Computed values

Lu2Nb2O7 (Fd-3m) | r²SCAN | average volume per atom 12.0 Å3/atom
orthorhombic CFN (Pmmn), at 1.5 GPa | PBEsol+D3(BJ) | directional harmonic mean hole mass ⟨1/m$_h$*⟩⁻¹ 1.596 m0
trigonal Sb$_2$Te$_3$ (P$\bar{3}$m1), +3% uniaxial strain along [1-100] | HSE06+D3 | theoretical E$_g$ (direct) 0.481 eV | strain-induced change in total energy 5.148 meV per atom | longitudinal stress in uniaxial tension (+) or compression (−) 1.676 GPa
hcp Ru (P63/mmc) | SCAN | DOS within ~0.2 eV of E$_F$ 0.757 states/eV per atom | average Fermi velocity 6.802 10⁵ m/s
PbNa2GeO4 (I222) | GGA-PBEsol | E$_{form}$ -1.60 eV/atom
orthorhombic NbW$_5$Mo (Fmm2), +0.75% biaxial strain in the (001) plane | r²SCAN | average volume per atom 16.3 Å3/atom
trigonal IrCo$_2$ (P$\bar{3}$m1), +2.4% biaxial strain in the (0001) plane, other dimensions held | GGA-PBEsol | DOS within ~0.4 eV of E$_F$ 1.301 states/eV per atom | max. atomic spin moment m$_s$ 1.695 Bohr magnetons | strain-induced change in total energy 27.59 meV per atom | mean biaxial stress (tension positive) 14.81 GPa
ScGe3O6H3 (R3m) | r²SCAN | theoretical electronic band gap 2.23 eV
rhombohedral Cr$_3$Mo$_3$Ge$_2$ (R32) | MACE-MPA-0 (machine-learned potential) | average volume per atom 13.9 Å3/atom
rhombohedral Ca$_2$Au$_3$P (R$\bar{3}$m) | PBEsol+SOC | DOS within ~0.2 eV of E$_F$ 0.390 states/eV per atom
cubic Ti$_3$Pt (Pm$\bar{3}$m) | PBEsol+DMFT | largest long-lived d-shell local moment in the paramagnetic state 0.253 Bohr magnetons | max. d-shell μ$_{inst}$ 1.653 Bohr magnetons | quasiparticle mass enhancement 1.238
rhombohedral GeC (R3m) | GFN1-xTB (tight binding) | average volume per atom 12.4 Å3/atom
CrRh5 (P4/mmm), +2.4% uniaxial strain along [100], other dimensions held | r2SCAN+rVV10 | DOS within ~0.2 eV of E$_F$ 1.137 states/eV per atom
triclinic Mg$_4$Sn$_3$GeAs$_8$ (P1), +2% uniaxial strain along [001], other dimensions held | GGA-PBEsol | theoretical electronic band gap 0.50 eV
tetragonal Ti$_4$CoCu$_8$Al$_3$ (P4/mmm) | EAM (force field) (remark: doubtful: it relaxed to a cell whose proportions differ from the given one's by over 8%) | average volume per atom 14.3 Å3/atom
tetragonal La$_2$Bi$_2$O$_4$I$_3$Br (I4mm) | PBEsol+D3(BJ) | theoretical electronic band gap 1.78 eV
Heusler NbNi$_2$Sn | CHGNet 0.3.0 (machine-learned potential) | stiffness matrix element C11 125.3 GPa | stiffness matrix element C12 137.8 GPa | stiffness matrix element C44 17.76 GPa
trigonal SnTeSe (P3m1) | TASK | DOS within ~0.4 eV of E$_F$ 0.162 states/eV per atom
monoclinic GaBiS$_2$ (C2/c) | MACE-MPA-0 (machine-learned potential) (remark: doubtful: this method may have relaxed the cell to another structure than the given one) | K$_0$ 73 GPa
trigonal Li$_3$CeSb$_2$ (P$\bar{3}$m1) | r²SCAN | photon energy at which the absorption coefficient reaches 10 μm⁻¹ 1.370 eV | R(589 nm) 41.26 % | real refractive index (589 nm) 3.848 | extinction coefficient k at 589 nm 1.643 | real refractive index (193 nm) 1.109 | extinction coefficient k at 193 nm 2.317
monoclinic In$_5$Ga$_3$P$_4$As$_4$ (Cm), +1.5% biaxial strain in the (010) plane | SevenNet-0 (machine-learned potential) | strain-induced change in total energy 3.440 meV per atom | mean biaxial stress (tension positive) 1.437 GPa
monoclinic Mg$_2$MoO$_5$ (C2) | GGA-PBEsol | average volume per atom 12.0 Å3/atom
monoclinic Ca$_3$Ag$_4$In$_2$ (C2/m), -2.4% uniaxial strain along [100] | GGA-PBEsol | average volume per atom 23.5 Å3/atom
tetragonal Ag$_2$BaNb$_2$O$_7$ (I4/mmm) | HSE | theoretical electronic band gap 2.76 eV
orthorhombic AlLu$_2$TaO$_7$ (Cmcm) | HSE | theoretical electronic band gap 3.09 eV
trigonal HfSn$_4$Se$_{10}$ (P$\bar{3}$m1), -1% biaxial strain in the (0001) plane | LDA | conduction-band effective mass 0.42 m0
NaIBr6 (P-1) | MGGAC | conduction-band effective mass 1.05 m0
CeIr3B (Pm-3m) | GGA-PBEsol | theoretical electronic band gap 0.00 eV
monoclinic Mg$_2$WN$_3$ (C2/c) | GGA-PBEsol | DOS within ~0.4 eV of E$_F$ 0.142 states/eV per atom
Sr4Ga3Si (Pmm2) | GGA-PBEsol | average volume per atom 29.5 Å3/atom
cubic AgBC$_4$N$_4$ (P$\bar{4}$3m), -1.6% biaxial strain in the (001) plane | GAM | average volume per atom 19.9 Å3/atom
trigonal Sn$_3$Ge$_{12}$Pb (P3m1) | PET-OMat-S (machine-learned potential) | E$_{form}$ 0.08 eV/atom